First-principles data

Task: estimate the r2SCAN meta-GGA result for CaIrO6Ti in No. 163.
Answer: mean electron mass 5.40 electron masses

Q: What does r2SCAN+rVV10 give for Br8MgRb3Tl3 in No. 166?
A: The mean electron mass is 0.54 electron masses.

Task: estimate the r2SCAN+rVV10 result for C12H13N7O3 in No. 2.
Answer: mean electron mass 11.00 electron masses

Task: estimate the r2SCAN+rVV10 result for CaTe in Pm-3m.
Answer: mean electron mass 0.42 electron masses

Task: estimate the r2SCAN meta-GGA result for Li5N4Re in No. 59.
Answer: mean electron mass 2.00 electron masses

Q: What does r2SCAN+rVV10 give for BiCl6Cs2Rb in No. 14?
A: The mean electron mass is 1.60 electron masses.

Task: estimate the r2SCAN meta-GGA result for Cl8Na6Pd in No. 225.
Answer: mean electron mass 3.90 electron masses

Q: What does r2SCAN meta-GGA give for rhombohedral KNbO3 in R3m?
A: The mean electron mass is 1.00 electron masses.

Q: What does r2SCAN+rVV10 give for BN2H7 in Pbcn?
A: The mean electron mass is 0.75 electron masses.

Q: What does r2SCAN+rVV10 give for Bi2I2SeTe in No. 6?
A: The mean electron mass is 0.28 electron masses.

Q: What does r2SCAN+rVV10 give for Br5CdK2Li in No. 36?
A: The mean electron mass is 0.43 electron masses.

Task: estimate the r2SCAN meta-GGA result for Ba3O6Sb2 in No. 2.
Answer: mean electron mass 2.70 electron masses

Task: estimate the r2SCAN+rVV10 result for BaCl4CuRb in No. 11.
Answer: mean electron mass 0.47 electron masses

Q: What does r2SCAN meta-GGA give for Ir2O6Ra in No. 162?
A: The mean electron mass is 0.99 electron masses.

Q: What does r2SCAN meta-GGA give for aluminium sulphide in No. 9?
A: The mean electron mass is 0.44 electron masses.

Task: estimate the r2SCAN meta-GGA result for perovskite CuSeO3 in Pnma.
Answer: mean electron mass 1.80 electron masses

Task: estimate the r2SCAN+rVV10 result for ammonium hexachloropalladate(IV) in No. 14.
Answer: mean electron mass 0.76 electron masses

Task: estimate the r2SCAN+rVV10 result for Br4I2PaRb2 in No. 139.
Answer: mean electron mass 48.00 electron masses

Task: estimate the r2SCAN+rVV10 result for CoRbSe3Zr in No. 11.
Answer: mean electron mass 0.66 electron masses

Q: What does r2SCAN meta-GGA give for potassium orthosilicate in No. 14?
A: The mean electron mass is 0.51 electron masses.

Task: estimate the r2SCAN meta-GGA result for AcO8P2Tl in No. 148.
Answer: mean electron mass 0.85 electron masses

Q: What does r2SCAN+rVV10 give for Na2HgOCl2 in Cmcm?
A: The mean electron mass is 0.72 electron masses.

Task: estimate the r2SCAN meta-GGA result for CsPuNbO6 in Imma.
Answer: mean electron mass 5.40 electron masses

Q: What does r2SCAN meta-GGA give for thallium(I) chlorate in No. 160?
A: The mean electron mass is 0.67 electron masses.